First-principles data

formula, symmetry, method, result
MoMnAl, I4mm, DFT (LDA), mean density of states in a window of roughly ±0.2 eV centred on E_F 0.446 states/eV per atom; Fermi velocity averaged over the Fermi surface 3.541 10⁵ m/s
HfPdCuIn, F-43m, PET-OMAD-S (machine-learned potential), average volume per atom 16.6 A^3/atom